First-principles data

Crystal & System & Theory & Remark & ⁶⁷Zn quadrupolar coupling constant C_Q [MHz] & Asymmetry parameter η of the electric field gradient tensor \\
\hline
low-density amorphous structure of InGaZnO4 at 5.53 grams per cubic centimetre & Zn atom (bonded to 4 O at 1.91 to 2.02 Å), quenched, defect-free, sample ID 8 & DFT (r2SCAN) & such values missed their lab check; a learned potential made the glass & 21.2 & 0.45 \\